DFT results

| crystal | method | remark | reaction energy (each species adsorbed separately) [eV] |
|---|---|---|---|
| reaction SiN(CH3)2* → N(CH3)2* + Si* on Si-terminated tetragonal MoSi2(112) | optB88-vdW//rev-vdW-DF2 | not checked against measurements | -0.43 |